crystal & symmetry & method & result \\
\hline
orthorhombic Pt$_{3}$Ti$_{3}$GeSi$_{2}$ & Imm2 & HLE17 & hole eff. mass (directional harmonic avg.) 0.829 m_0; 50th-percentile optical transition energy 2.395 eV \\
tetragonal CaNa$_{2}$Br$_{4}$ & I4/mmm & DFT (PBEsol) & hole eff. mass (directional harmonic avg.) 1.577 m_0 \\